Calculated properties

We ran B2GP-PLYP-D3(BJ)//ωB97X-D3(BJ) on dissociative electron attachment to gas-phase ScCl3(AsH3) giving ScCl2(AsH3)⁻ (a weakly bound complex of fragments) + Cl (remark: not checked against measurements) and found that its thermochemical reaction threshold ΔE(0 K) is 4.50 eV.